Calculated properties

1. C-type yttrium oxide, phosphorus interstitial (P_i), in the lowest form on its migration path: DFT-r2SCAN (remark: a rival form or path lies close; not checked against measurements) trace of the relaxation volume tensor for q = -1, EF at the VBM 17.0 Å^3, relaxation volume for q = -1, EF at the CBM 12.6 Å^3
2. zinc blende gallium phosphide (F-43m), zinc–vacancy defect pair (ZnGa–VP), in its lowest form at each charge: DFT-HSE06 (remark: not checked against measurements) trace of the relaxation volume tensor for q = +2, EF at the VBM 18.2 Å^3, relaxation volume for q = +2, EF at the CBM 11.8 Å^3, ∂E^f/∂ε_biax, (001) plane, tensile ε > 0, q = +2, EF = VBM -114 meV/%, dE_f/dε for uniaxial stress ∥ [110] (ε > 0 in tension, q = +2, EF = E_VBM, min. over orientations) -66 meV/%, upper limit over orientations of the formation energy vs. tensile strain slope, uniaxial stress along [110], charge +2, Fermi energy at the valence band edge -45 meV/%